TiCu2Al (space group Fm-3m), Ge substituting for Ti, 1 in 8
functional: DFT-LDA
remark: doubtful: it includes the strain energy of another functional's geometry
substitution energy: 1.53 eV